{"compound": "Sc2 Si3", "space_group": "Fdd2", "method": "LDA", "D(E) averaged from about 0.2 eV below to about 0.2 eV above EF [states/eV per atom]": 0.382}
{"compound": "Co1 Sn1 Ti4 (101) surface", "space_group": "P4/mcc", "system": "8.0 Å film", "method": "r2SCAN", "D(E) averaged from about 0.2 eV below to about 0.2 eV above EF [states/eV per atom]": 1.108}
{"compound": "Cr2NbMoN4", "space_group": "P3m1", "system": "(11-20) surface, 7.0 Å film", "method": "PBEsol", "D(E) averaged from about 0.2 eV below to about 0.2 eV above EF [states/eV per atom]": 0.717}
{"compound": "Fe5 Ge1 Ni6", "system": "slab model of the (001) surface, about 10 Å thick (on the ordered crystal's own axes), with Co for the outermost Fe", "method": "GAM", "D(E) averaged from about 0.2 eV below to about 0.2 eV above EF [states/eV per atom]": 0.999, "spin polarization P close to the Fermi level [%]": -70.81, "maximum spin magnetic moment on a single atom [μB]": 2.852}
{"compound": "Al2 Ni2 Pt1 Ru1", "space_group": "P4mm", "method": "r2SCAN", "D(E) averaged from about 0.2 eV below to about 0.2 eV above EF [states/eV per atom]": 0.836}
{"compound": "Al2 Mg1 Pt5", "space_group": "I4/mmm", "method": "HSE12", "D(E) averaged from about 0.2 eV below to about 0.2 eV above EF [states/eV per atom]": 0.213}
{"compound": "Co2 Mg1 Nb1 (110) surface", "space_group": "P4/mmm", "system": "8.6 Å film", "method": "mBEEF", "D(E) averaged from about 0.2 eV below to about 0.2 eV above EF [states/eV per atom]": 0.676, "spin polarization P close to the Fermi level [%]": -10.78, "maximum spin magnetic moment on a single atom [μB]": 1.189}
{"compound": "CsCl-type YbIr", "method": "N12", "remark": "doubtful", "D(E) averaged from about 0.2 eV below to about 0.2 eV above EF [states/eV per atom]": 0.432}
{"compound": "monoclinic WP2 (110) surface", "system": "8.7 Å film", "method": "PBEsol", "D(E) averaged from about 0.2 eV below to about 0.2 eV above EF [states/eV per atom]": 0.478}
{"compound": "Hf2TaS5Te", "space_group": "Cm", "system": "sheet, 2 layers", "method": "rVV10", "D(E) averaged from about 0.2 eV below to about 0.2 eV above EF [states/eV per atom]": 0.368}
{"compound": "Ca1 Ge2 Pd1 Pt1 (100) surface", "space_group": "I-4m2", "system": "6.4 Å film", "method": "HSE12s+SOC", "D(E) averaged from about 0.2 eV below to about 0.2 eV above EF [states/eV per atom]": 0.293}
{"compound": "Ag1 Ca2 Ga1 N1", "space_group": "P21/m", "method": "PBEsol", "D(E) averaged from about 0.2 eV below to about 0.2 eV above EF [states/eV per atom]": 0.339}
{"compound": "P1 Sr2", "space_group": "R-3m", "method": "optB88-vdW", "D(E) averaged from about 0.2 eV below to about 0.2 eV above EF [states/eV per atom]": 0.499, "average Fermi velocity [10⁵ m/s]": 3.618}
{"compound": "Y2PtIn", "system": "(110) film, about 10 Å thick (on the ordered crystal's own axes), with Ga for the outermost In", "method": "PBEsol", "D(E) averaged from about 0.2 eV below to about 0.2 eV above EF [states/eV per atom]": 0.666}
{"compound": "Al1 Nb1 Ni2", "space_group": "P63/mmc", "method": "r2SCAN", "D(E) averaged from about 0.2 eV below to about 0.2 eV above EF [states/eV per atom]": 0.561}
{"compound": "Al2 N1 Y6 (111) surface", "space_group": "Fm-3m", "system": "21.9 Å film", "method": "r²SCAN+SOC", "D(E) averaged from about 0.2 eV below to about 0.2 eV above EF [states/eV per atom]": 0.867}